DFT results

Within SOGGA, tetragonal Cd4HgSeTe4 in I-4m2, #119 is found to have a lowest optical phonon at the zone centre (negative if imaginary) of 21.95 cm⁻¹.